crystal; symmetry; theory; result
TlIn2Bi2; P-3m1; isotropic Eliashberg theory in PBEsol; superconducting temperature by isotropic Eliashberg theory 1.3 K
CaSb2S3I2; C2/m; r2SCAN+rVV10; electron effective mass 0.43 electron masses